Computed values

With DFT-r2SCAN, we obtain for an In atom (bonded to 5 O; 3.91 Å from the defect) at interstitial H (charge -1; as H on metal; nearest metals Zn at 1.7 Å, In at 1.9 Å, Zn at 2.8 Å, Zn at 3.0 Å and Zn at 3.4 Å) in non-crystalline In-Zn oxide of metal composition In:Zn = 2:1 (remark: such values missed their lab check, which had only other elements; a learned potential made the glass; usually not the lowest form at this charge; includes a lasting rearrangement of the glass) a nuclear quadrupole interaction constant C_Q(¹¹⁵In) of 246 MHz and an EFG asymmetry parameter η of 0.44.

Calculations on an In atom (bonded to 5 O at 2.07 to 2.23 Å) (the lower in coupling of 2 such) in non-crystalline In–Ga–Zn oxide with [In]:[Ga]:[Zn] = 2:3:1 (defect-free, quenched sample 4) with r2SCAN with semicore states (remark: such values missed their lab check, which had only other elements; a learned potential made the glass; the sign means little, as η is near 1) yield a nuclear quadrupole interaction constant C_Q(¹¹⁵In) of 221 MHz.

With DFT-r2SCAN, we obtain for an In atom (bonded to 6 O; 2.31 Å from the defect) at an O vacancy with one H 3.7 Å away (charge +1; as H on metal; the missing O was bonded to 3 In and 2 Zn; the metals nearest to the vacant site are Zn at 2.2 Å, In at 2.2 Å, In at 2.3 Å, In at 2.5 Å and Zn at 2.5 Å) in amorphous In-Ga-Zn oxide (In:Ga:Zn = 2:1:3) (remark: such values missed their lab check, which had only other elements; a learned potential made the glass) a nuclear quadrupole interaction constant C_Q(¹¹⁵In) of -129 MHz and an EFG asymmetry parameter η of 0.40.

With LAK on r2SCAN geometries, we obtain for an In atom (bonded to 5 O and 1 H; to 6 O without the defect; 2.38 Å from the defect) at an O vacancy holding two H (charge +2; as one H on metal and a hydroxyl; the missing O was bonded to 2 In and 2 Zn; nearest metals Zn at 1.8 Å, In at 2.4 Å, In at 2.4 Å, Zn at 2.8 Å and Zn at 3.6 Å) in non-crystalline In-Zn oxide of metal composition In:Zn = 1:5 (remark: such values missed their lab check, which had only other elements; a learned potential made the glass) a nuclear quadrupole interaction constant C_Q(¹¹⁵In) of 229 MHz.

With DFT-r2SCAN, we obtain for an In atom (bonded to 5 O; 3.41 Å from the defect) at an O vacancy (charge +2; the missing O was bonded to 3 In; nearest metals In at 2.2 Å, In at 2.4 Å, In at 2.7 Å, Zn at 2.9 Å and In at 3.4 Å) in amorphous In-Zn oxide (In:Zn = 5:1) (remark: such values missed their lab check, which had only other elements; a learned potential made the glass) a nuclear quadrupole interaction constant C_Q(¹¹⁵In) of 90 MHz and an EFG asymmetry parameter η of 0.71.

Calculations on an In atom (bonded to 5 O; to 6 O without the defect; 2.62 Å from the defect) at an O vacancy holding two H (charge +2; as one H on metal and a hydroxyl; the missing O was bonded to 4 In; nearest metals In at 2.0 Å, In at 2.3 Å, In at 2.4 Å, In at 2.9 Å and In at 4.0 Å) in In2O3 in the amorphous phase with LAK on r2SCAN geometries (remark: such values missed their lab check, which had only other elements; a learned potential made the glass) yield a nuclear quadrupole interaction constant C_Q(¹¹⁵In) of 302 MHz.

Calculations on an In atom (bonded to 5 O; 3.59 Å from the defect) at an O vacancy (charge +2; the missing O was bonded to 2 In and 2 Ga; nearest metals Ga at 1.7 Å, Ga at 2.2 Å, In at 2.5 Å, In at 2.9 Å and Ga at 3.1 Å) in non-crystalline In-Ga oxide of metal composition In:Ga = 1:5 with HSE06 on r2SCAN geometries (remark: such values missed their lab check, which had only other elements; a learned potential made the glass; includes a lasting rearrangement of the glass) yield a nuclear quadrupole interaction constant C_Q(¹¹⁵In) of 225 MHz.

Calculations on an In atom (bonded to 6 O; to 5 O without the defect; 3.02 Å from the defect) at interstitial H (charge +1; as a hydroxyl; nearest metals In at 2.6 Å, Zn at 2.7 Å, In at 2.7 Å, Ga at 2.7 Å and In at 3.0 Å) in non-crystalline In–Ga–Zn oxide with [In]:[Ga]:[Zn] = 2:1:2 with DFT-r2SCAN (remark: such values missed their lab check, which had only other elements; a learned potential made the glass) yield a nuclear quadrupole interaction constant C_Q(¹¹⁵In) of -338 MHz and an EFG asymmetry parameter η of 0.56.

Calculations on an In atom (bonded to 4 O; 3.31 Å from the defect) at interstitial H (charge -1; as a hydroxyl; nearest metals Zn at 2.5 Å, Zn at 2.8 Å, In at 2.8 Å, In at 2.8 Å and Zn at 2.8 Å) in amorphous In-Ga-Zn oxide (In:Ga:Zn = 5:1:3) with DFT-r2SCAN (remark: such values missed their lab check, which had only other elements; a learned potential made the glass; it may ionize in a larger cell; metals trap two of the electrons, and in HSE06 such forms are almost never as stable as charge +1; includes a lasting rearrangement of the glass) yield a nuclear quadrupole interaction constant C_Q(¹¹⁵In) of 203 MHz and an EFG asymmetry parameter η of 0.80.

Calculations on an In atom (bonded to 4 O; 3.36 Å from the defect) at an O vacancy holding one H (charge +1; as H on metal; the missing O was bonded to 2 In and 2 Zn; nearest metals Zn at 1.7 Å, Zn at 1.8 Å, In at 2.5 Å, In at 2.7 Å and Zn at 3.6 Å) in amorphous In-Ga-Zn oxide (In:Ga:Zn = 3:1:1) with HSE06 on r2SCAN geometries (remark: such values missed their lab check, which had only other elements; a learned potential made the glass) yield a nuclear quadrupole interaction constant C_Q(¹¹⁵In) of -144 MHz.

Calculations on an In atom (bonded to 5 O at 2.11 to 2.27 Å) in non-crystalline In–Ga–Zn oxide with [In]:[Ga]:[Zn] = 3:2:1 (defect-free, quenched sample 7) with LAK on r2SCAN geometries (remark: such values missed their lab check, which had only other elements; a learned potential made the glass) yield a nuclear quadrupole interaction constant C_Q(¹¹⁵In) of 173 MHz.

With DFT-r2SCAN, we obtain for an In atom (bonded to 5 O; 3.62 Å from the defect) at an O vacancy with one H 4.1 Å away (charge -1; as H on metal; the missing O was bonded to 1 In and 2 Ga; the metals nearest to the vacant site are In at 1.6 Å, In at 1.6 Å, In at 2.9 Å, In at 3.2 Å and Ga at 3.5 Å) in non-crystalline In-Ga oxide of metal composition In:Ga = 2:1 (remark: such values missed their lab check, which had only other elements; a learned potential made the glass; metals trap two of the electrons, and in HSE06 such forms are almost never as stable as charge +1) a nuclear quadrupole interaction constant C_Q(¹¹⁵In) of -190 MHz and an EFG asymmetry parameter η of 0.66.